Computed values

We ran r2SCAN+rVV10 on Y2Br5 in P21/m and found that its electron effective mass along the b axis is 0.76 m0, its electron mass in a direction 10° away from the perpendicular to the b–c plane is 2.9 m0 and its electron effective mass at 10° from the c axis is 13 m0.

When Au2O(TeO3)2 in Pba2 is calculated with r2SCAN+rVV10, the electron effective mass along the b axis is 0.58 m0, the me* along a is 0.98 m0 and the electron effective mass along [001] is 1.4 m0.

When MoSbO₅ in P2₁/c is calculated with r2SCAN+U, the electron effective mass in a direction tilted 16 degrees from the a axis is 2.1 m0, the electron effective mass along the b axis is 3.4 m0 and the electron effective mass in a direction tilted 16 degrees from the perpendicular to the ab plane is 3.9 m0.

When Nb₂CaK₂O₇ in I4/mmm is calculated with r2SCAN, the ab-plane effective electron mass is 0.32 m0.

When C₈H₁₂Br₂N₅ORe in P1̄ is calculated with r2SCAN+rVV10, the me* along a is 6.4 m0 and the electron effective mass in a direction tilted 6 degrees from the perpendicular to the ab plane is 28 m0.

We ran r2SCAN+U on TiPuF₆ in P1̄ and found that its electron effective mass m* along a direction tilted 15° from the reciprocal axis b* is 6.1 m0, its me* at 13° from [101̄] is 9.8 m0 and its me* at 16° from [11̄1] is 24 m0.

We ran r2SCAN on TmO(OH) in P21/m and found that its electron effective mass along the b axis is 0.39 m0, its me* (⊥ bc) is 0.47 m0 and its electron effective mass along [001] is 0.53 m0.

When Ba2MgAs2 in P21/c is calculated with r2SCAN+rVV10, the me* at 2° from [101̄] is 0.53 m0, the me* at 13° from [101] is 1.9 m0 and the electron effective mass along the b axis is 3.2 m0.